First-principles data

With LAK on r2SCAN geometries, we obtain for an O atom (bonded to 2 In, 1 Ga and 1 Zn; 2.86 Å from the defect) at an O vacancy (charge +2; the missing O was bonded to 2 In and 2 Zn; nearest metals Zn at 2.0 Å, In at 2.2 Å, In at 2.5 Å, Zn at 2.6 Å and Ga at 3.1 Å) in glassy InGaZnO4 (remark: such values missed their lab check; a learned potential made the glass; includes a lasting rearrangement of the glass) a ¹⁷O quadrupole coupling constant (C_Q) of -1.28 MHz.
With rev-vdW-DF2, we obtain for a 0°-aligned WSe2 bilayer undergoing interlayer slip from AbA-BcB to AbA-CaC stacking (with +1% biaxial strain applied, stacking notation starts at the bottom, capitals mark anions) (remark: not checked against measurements; sensitive to the choice of valence shells) an energy per unit area required to separate the layers of 22.11 meV Å⁻², an interlayer slip barrier of 17.15 meV per unit cell, a sliding barrier per area ΔE/A of 1.784 meV Å⁻² and a critical shear stress for interlayer sliding of 470 MPa.
Calculations on CHC* dissociation to C2* + H* on N/Ru(0001) with 5.9 N atoms/nm² (supercell area of 1.02 nm²) with harmonic transition-state theory on RPBE//rev-vdW-DF2 (remark: the layer rearranges into a higher form than its reference, and a lower one may exist) yield a log10(kf/s⁻¹) at 200 °C of -4.2, a log10(kf/s⁻¹) at 300 °C of -1.1, a log10(kf/s⁻¹) at 400 °C of 1.1 and a 300 °C reverse rate constant per site at unit coverages, log10(k/s⁻¹) of 4.3.
Calculations on interstitial P in zinc-blende InP (charge 0, spin 1/2, about Cs symmetry, nucleus: In with 4 P at 2.52 to 2.57 Å, 4.12 Å from the atom with the most spin) with HSE06 hybrid DFT (remark: the isotropic part lacks core polarization) yield an isotropic part of the ¹¹⁵In hyperfine interaction of -38.2 MHz and an anisotropic ¹¹⁵In hyperfine interaction constant b (A∥ = a + 2b) of -1.67 MHz.
Calculations on the gas-phase dissociative ionization e⁻ + Y(OMe)2 → Y(OMe)⁺ + OCH3 + 2 e⁻ with B2GP-PLYP-D3(BJ)//ωB97X-D3(BJ) (remark: not checked against measurements) yield a thermochemical threshold Eth(0 K) of 10.37 eV.
Calculations on HfO2 in the polar orthorhombic Pca2_1 structure with Ta replacing 12.5% of the cations and 3.12% of the cation sites left empty for charge compensation (cell and ions relaxed to zero stress, single Hf27Ta4O64 SQS cell, single-domain state, 1 along the long axis, 3 along P measured from the fluorite phase) with HSE06 hybrid DFT (remark: not checked against measurements) yield a piezoelectric tensor component d33 of -1.5 pm/V, a piezoelectric tensor component d31 of -6.1 pm/V, a piezoelectric tensor component d32 of -2.3 pm/V, a piezoelectric tensor component d15 of -3.9 pm/V, a piezoelectric tensor component d24 of 3.8 pm/V and an effective piezoelectric coefficient d33,f of a clamped film along c of -3.69 pm/V.
Calculations on the reaction O-H* + Mo(C6H6)2 → O-Mo(C6H6)(C6H6·H)* on methylated amorphous SiO2 with 2.8 Si-CH3/nm² and 1.4 OH/nm² (model of SiOCH) (at a gas pressure of 10 Pa, in a 1.45 nm² simulation cell) with transition-state theory on optB88-vdW//r2SCAN+rVV10 (remark: r2SCAN+rVV10 missed its lab check on sticking probabilities; a lower path may exist; a structure isn't fully relaxed; one patch of a glass that a learned potential made; the slab may have a lower form) yield a log10(forward TOF / s⁻¹) at 250 °C, without the back reaction of -4.9.
With TASK on r2SCAN geometries, we obtain for Ge (Fd-3m) with Sn on 1.56% of the Ge sites (6.8×10²⁰ cm⁻³) (periodic array of neutral dopants, at the undoped r2SCAN lattice, no spin-orbit coupling, conduction band edge taken at L) (remark: not checked against measurements) a doping-induced energy shift of the bottom level of the split CB edge manifold of -0.004 eV, a spectral weight of the lowest level of the split conduction band edge of 74 %, an E(2nd-lowest split CBM level, doped) − E_CBM(undoped) of 0.135 eV and a spectral weight of the second-lowest level of the split conduction band edge of 19 %.
Calculations on a free-standing (001) slab of polar orthorhombic (Pca21) ZrO2 with 2 cation layers (polar axis along c, clean surfaces, labeled by the as-cut polarization) with r2SCAN+rVV10 (remark: not checked against measurements) yield a bulk energy of the parent phase with respect to monoclinic P21/c bulk of 34.8 meV per cation.
Calculations on C substituting for As at an intrinsic stacking fault (ISF) on (111) in cubic InAs (F-43m) (net charge -1, measured from its energy in the bulk on whichever side of the polar fault is lower in energy) with PBEsol on rescaled r2SCAN geometries (VASP) (remark: not checked against measurements; uncertain by about 0.005 eV from the potential step across the fault) yield a relative energy of the site in a hexagonally stacked layer 0.4 Å from the fault centre towards the anion-terminated face of 0.037 eV, a site energy at 3.1 Å from the fault center toward the cation face (hexagonal stacking) of 0.039 eV and a relative energy of the site in a cubic-stacked layer 4.0 Å from the fault centre towards the anion-terminated face of 0.011 eV.
With HSE06 hybrid DFT, we obtain for O on C's site next to a vacancy of C in 3C-SiC (F-43m) (3C polytype, charge +1, spin 1/2, about Cs symmetry, nucleus: O with 3 Si at 1.84 to 1.85 Å, part of the defect, 3.72 Å from the atom with the most spin) a ¹⁷O A-tensor eigenvalue of smallest magnitude of 4.25 MHz, a ¹⁷O principal hyperfine coupling constant (middle by magnitude) of 4.28 MHz, a principal component of A(¹⁷O) with the largest absolute value of 5.02 MHz and a core contribution to the ¹⁷O Fermi contact term of -0.27 MHz.
With CCSD(T)//ωB97X-D3(BJ), we obtain for the gas-phase dissociation 4-ClC6H4NH2 → C6H4Cl (SMILES Clc1cc[c]cc1) + NH2 (parent molecule: 4-chloroaniline) (remark: not checked against measurements) a bond strength (BDE, 0 K) of 4.42 eV.
Calculations on Ni substituting for Ru at the Σ3 (112)[1-10] symmetric tilt grain boundary in CsCl-type RuAl (1.15 solute atoms per nm²) with r2SCAN meta-GGA (remark: not checked against measurements; the solute's site lies off the boundary plane) yield a lowest segregation energy relative to the same kind of site in bulk RuAl (negative if bound) of 0.00 eV.
With r2SCAN meta-GGA, we obtain for an O atom (bonded to 1 In and 3 Zn; 3.81 Å from the defect) at interstitial H (charge +1; as a hydroxyl; nearest metals In at 2.5 Å, In at 2.7 Å, In at 2.8 Å, Zn at 2.8 Å and In at 2.9 Å) in amorphous multicomponent oxide with In, Ga and Zn cations in a mole ratio of 2:1:2 (remark: such values missed their lab check; a learned potential made the glass; includes a lasting rearrangement of the glass) a ¹⁷O quadrupole coupling constant (C_Q) of -2.57 MHz and a η (EFG) of 0.56.
With HSE06 hybrid DFT, we obtain for V_O defect in amorphous In-Ga-Zn oxide, In/Ga/Zn = 1/3/6 (154-atom supercell, sample 4, EF at the CBM, referenced to ½O2) (remark: a learned potential made the glass; not checked against measurements; corrected for the glass's own relaxation) a ΔEf(min) + ΔEm(long-range) for charge state +2 of 3.88 eV.
With HSE06 hybrid DFT, we obtain for polar orthorhombic (Pca21) HfO2 with Y on 6.25% of the cation sites, compensating vacancies on 1.56% of the O sites and uncompensated vacancies on 3.12% of the O sites (stress-free, one quasi-random Hf30Y2O61 cell, single domain, axis 1 the long one and 3 along the polarization as counted from fluorite) (remark: not checked against measurements; an electronic state is unsure) an elastic stiffness constant C11 of 355 GPa, an elastic stiffness constant C22 of 387 GPa, an elastic stiffness constant C33 of 376 GPa, an elastic stiffness constant C23 of 126 GPa, an elastic stiffness constant C13 of 106 GPa and an elastic stiffness constant C12 of 141 GPa.